Calculated properties

When hollandite-type BaRu6O12 is calculated with r²SCAN, the density is 6.73 g/cm³, the energy above competing phases is 13 meV/atom, the cohesive energy is 5.26 eV/atom and the states at Fermi level is 0.30 per eV per atom.

We ran r²SCAN on LaHf2NbN4 in P21/m and found that its density is 10.52 g/cm³, its energy above competing phases is 53 meV/atom, its cohesive energy is 6.95 eV/atom and its states at Fermi level is 0.29 per eV per atom.

When tetragonal Ni8RuPt7 in #123 is calculated with r²SCAN, the density is 15.38 g/cm³, the energy above competing phases is 32 meV/atom, the cohesive energy is 5.29 eV/atom and the states at Fermi level is 1.10 per eV per atom.

When rhombohedral MgBe10C4N2 in #166 is calculated with r²SCAN, the density is 2.66 g/cm³, the energy above competing phases is 10 meV/atom and the cohesive energy is 5.24 eV/atom.

We ran r²SCAN on tetragonal Ba4Nb6O13 in #139 and found that its density is 6.65 g/cm³, its energy above competing phases is 29 meV/atom, its cohesive energy is 6.52 eV/atom and its states at Fermi level is 0.14 per eV per atom.

We ran r²SCAN on monoclinic LiRh2O4 in #14 and found that its density is 6.39 g/cm³, its energy above competing phases is -12 meV/atom and its cohesive energy is 4.64 eV/atom.

When monoclinic CeHfO4 in #15 is calculated with r²SCAN, the density is 8.29 g/cm³ and the cohesive energy is 7.32 eV/atom.

We ran r²SCAN on Hf4Ta3CuC8 in R-3m (no spin) and found that its density is 12.56 g/cm³, its cohesive energy is 7.71 eV/atom and its states at Fermi level is 0.389 per eV per atom.

When cubic K3Ca12Bi4Se3Br9 in #223 is calculated with r²SCAN, the density is 4.05 g/cm³ and the cohesive energy is 3.62 eV/atom.

When rhombohedral LiSb5Te2 in #166 is calculated with r²SCAN+D4, the density is 6.33 g/cm³ and the states at Fermi level is 0.117 per eV per atom.

When tetragonal ScRu2Si2 in #139 is calculated with r²SCAN, the density is 6.43 g/cm³, the energy above competing phases is 26 meV/atom, the cohesive energy is 6.04 eV/atom and the states at Fermi level is 0.48 per eV per atom.

In experiments on CsNO3 (P31), the density is 3.69 g/cm³ (298 K). We ran r²SCAN+rVV10 on CsNO3 in P31 and found that its density is 3.85 g/cm³, its energy above competing phases is -153 meV/atom and its cohesive energy is 3.96 eV/atom.

When triclinic Cu19O20 in #2 is calculated with r²SCAN+U+rVV10, the density is 6.22 g/cm³, the energy above competing phases is 34 meV/atom and the states at Fermi level is 0.05 per eV per atom.

We ran r²SCAN on rhombohedral NiW4S8 in #160 and found that its density is 7.73 g/cm³, its energy above competing phases is 59 meV/atom and its cohesive energy is 5.41 eV/atom.

When trigonal RbNa2Al4Ti6N13 in #164 is calculated with r²SCAN+rVV10, the density is 4.14 g/cm³, the energy above competing phases is 54 meV/atom and the cohesive energy is 5.74 eV/atom.

When tetragonal Ta4MoS2 in #139 is calculated with r²SCAN+rVV10, the density is 12.65 g/cm³, the energy above competing phases is 69 meV/atom, the cohesive energy is 7.13 eV/atom and the states at Fermi level is 0.58 per eV per atom.

When triclinic SrCa15YCu31O64 in #1 is calculated with r²SCAN+U, the density is 5.05 g/cm³.

When La2Pt6Si in P4mm is calculated with DFT-LDA, the density is 15.19 g/cm³, the energy above competing phases is 39 meV/atom and the states at Fermi level is 0.34 per eV per atom.

When HfSeS in P-3m1 is calculated with r²SCAN, the density is 6.40 g/cm³, the energy above competing phases is 7 meV/atom and the cohesive energy is 5.62 eV/atom.

In experiments on Sr2Sn (Pnma), the density is 4.29 g/cm³ (NiSiTi type, X-ray diffraction). We ran r²SCAN+rVV10 on orthorhombic Sr2Sn in #62 and found that its density is 4.32 g/cm³, its energy above competing phases is -68 meV/atom and its cohesive energy is 3.20 eV/atom.

When Ba10CuB5N12 in P42/m is calculated with r²SCAN, the density is 4.96 g/cm³, the energy above competing phases is 36 meV/atom and the cohesive energy is 5.08 eV/atom.

We ran r²SCAN+rVV10 on tetragonal Mg2GeSiP4 in #82 and found that its density is 2.66 g/cm³, its energy above competing phases is 5 meV/atom and its cohesive energy is 3.79 eV/atom.

We ran r²SCANh on triclinic ZrTa7V7WO40 in #1 and found that its density is 4.65 g/cm³ and its energy above competing phases is 30 meV/atom.

When tetragonal CsSr5N10 in #123 is calculated with r²SCAN+rVV10, the density is 4.18 g/cm³, the energy above competing phases is 45 meV/atom, the cohesive energy is 4.29 eV/atom and the states at Fermi level is 0.18 per eV per atom.